[PBEsol] InSr₃O (P6₃/mmc, No. 194): electronic density of states near the Fermi level (within about 0.2 eV) = 0.766 states/eV per atom, G_H = 10.53 GPa, E_Hill = 28.63 GPa, stiffness matrix element C11 = 67.10 GPa, stiffness matrix element C12 = 23.97 GPa, stiffness matrix element C13 = 9.87 GPa
[rev-vdW-DF2] alpha-VSr₂O₄(001), 12.6-Å-thick slab (remark: doubtful: differences from other cells or methods may come from unequal k-meshes, smearings or other settings): magnetic moment per atom = 0.11 μB per atom
[optB88-vdW] MoWNbSe₆ (Cm, No. 8): theoretical energy band gap = 0.00 eV
[HSE06] Cr₂Zr₃N₅(100) (C2/m, No. 12), 4.4-Å-thick slab (remark: doubtful): work function = 4.05 eV
[HSE06] Hg₃CdTe₄(112̄0) (R3m, No. 160), 6.9-Å-thick slab: ionisation energy = 5.40 eV
[optB86b-vdW] Pb8S5Se3 (P-1), neutral Se-on-Pb antisite (site 4 of 4), 32-atom cell, from the pure elements (remark: doubtful: it includes the strain energy of another functional's geometry): formation energy E_f = 2.45 eV
[OFR2] Be₂GeSiAs₂P₂ (P1, No. 1): ΔH_f = -0.29 eV atom⁻¹
[MACE-MPA-0 (machine-learned potential)] Al₄CuIr₃ (P4/mmm, No. 123): G_H = 93.11 GPa, E_Hill = 245.3 GPa, stiffness matrix element C11 = 322.7 GPa, stiffness matrix element C12 = 169.7 GPa, stiffness matrix element C13 = 183.5 GPa, stiffness matrix element C33 = 293.2 GPa